First-principles data

Formula, Space group, Case, Theory, Remark, e²Qq/h (¹⁴N) [MHz], Spin-up minus spin-down electron count in the atom's Voronoi cell [electrons]
beta-silicon nitride, "P63/m, No. 176", "oxygen interstitial adjacent to a silicon-on-nitrogen antisite defect, charge 0, spin 1/2, on the N site with 3 Si at a mean 1.74 Å, about C1 symmetry, nucleus: N with 3 Si at 1.69 to 1.75 Å, 2.9 Å from the atom with the most spin", r2SCAN on HSE06 geometries, this charge is never the stable one, -1.75, 0.050